Simulation summary

Crystal; Symmetry; System; Method; Remark; Formation energy [eV per atom]; measured
orthorhombic Hf1 O3 Se5 Ta3; Pmm2; -; DFT (PBE); doubtful: it includes the strain energy of another functional's geometry; -1.41; -
trigonal Gd8 O8 S3 Se1; P-3m1; -; SevenNet-l3i5 (machine-learned potential); -; -3.13; -
MgAgAs-type LuNiSb; -; -; DFT (PBEsol); -; -0.90; -
tetragonal ordered Mg₀.₅Cd₀.₅Te; I-42d; -; PET-OMat-S (machine-learned potential); -; -0.67; -
cubic ordered AlSb₀.₇₅As₀.₂₅; P-43m; -; SevenNet-0 (machine-learned potential); -; -0.25; -
Ga8P6AsSb; Cm; -; PBE+D3; doubtful: it includes the strain energy of another functional's geometry; -0.36; -
orthorhombic Ag3 Cu3 Sn2; Pmm2; -; DFT (PBE); -; 0.06; -
In6Ga2Te7S; Amm2; -; DFT (PBEsol); -; -0.30; -
orthorhombic As1 In3 N1 P1; Imm2; -; revTPSS; doubtful: it includes the strain energy of another functional's geometry; 0.06; -
trigonal Cl6 Ni1 Rb2 Zn1; P-3m1; -; DFT (PBEsol); -; -1.37; -
tetragonal CsAuI3 perovskite; I4/mmm; -; MACE-MPA-0 (machine-learned potential); -; -0.88; -
FeB-type YNi; Pnma; -; SevenNet-l3i5 (machine-learned potential); -; -0.45; -
orthorhombic Ag3 Au3 In2; Pmm2; -; PET-OMat-S (machine-learned potential); doubtful: it relaxed to a cell whose proportions differ from the given one's by over 8%; -0.02; -
tetragonal indium monotelluride; I4/mcm; -; DFT (PBEsol); -; -0.25; formation enthalpy = -17.2 kcal/mol (298 K)
orthorhombic Nb1 Si4 Ti1; F222; -; DFT (PBE); doubtful: it includes the strain energy of another functional's geometry; -0.55; -
monoclinic Mo1 Se1 Te1; Pm; two-dimensional (2D) nanosheet, thickness 1 layer; PET-MAD-S 1.6 (machine-learned potential); doubtful: it includes the strain energy of another functional's geometry; -0.40; -
trigonal Mo1 S1 Te1; P3m1; two-dimensional (2D) nanosheet, thickness 1 layer; r²SCAN+rVV10; doubtful: it includes the strain energy of another functional's geometry; -0.53; -
monoclinic Re1 S2 Se2 W1; Pm; -; PBE+D3(BJ); -; -0.50; -
cubic magnesium arsenide; Pn-3m; -; SevenNet-0 (machine-learned potential); -; -0.50; Mg3As2 (phase not stated): formation enthalpy = -0.91 eV/atom (298 K, Knudsen effusion mass spectrometry)
orthorhombic ordered InP₀.₂₅As₀.₇₅; Pmm2; -; PET-OMAD-S (machine-learned potential); -; -0.20; -
PtCoO2; R-3m; -; DFT (PBEsol); -; -0.93; -
NaLiO8Cl2; Amm2; -; DFT (PBE); doubtful; -0.54; -
orthorhombic Mg1 O5 Sn1 Ti1; Cmc2₁; -; r2SCAN meta-GGA; doubtful: it includes the strain energy of another functional's geometry; -2.71; -
rhombohedral Na3 S3 Sb1 Se1; R3m; -; PET-OMat-S (machine-learned potential); -; -0.76; -
trigonal Ta1 W2; P-3m1; -; DFT (PBE); -; -0.08; -
rhombohedral La3 Lu1 O6; R-3; -; revTPSS; doubtful: it includes the strain energy of another functional's geometry; -3.49; -
monoclinic ordered BiSbSe₀.₅S₀.₅Te₂; Cm; -; PBE+D3(BJ); -; -0.23; -
NaLaHfSnO6; I-4; -; DFT-LDA; doubtful: it includes the strain energy of another functional's geometry; -3.00; -
K4MnZnTe4; I222; -; BLYP; doubtful: it includes the strain energy of another functional's geometry; -0.93; -
monoclinic Mn2 O7 P1 V1; Cm; -; r2SCAN meta-GGA; doubtful: it includes the strain energy of another functional's geometry; -2.40; -
trigonal Cd1 Mg1 O6 Zn4; P3; -; DFT (PBEsol); -; -1.61; -
molybdomenite (lead selenite); -; -; DFT-LDA; doubtful: it includes the strain energy of another functional's geometry; -1.09; formation enthalpy = -537.6 kJ/mol (monoclinic, 298 K)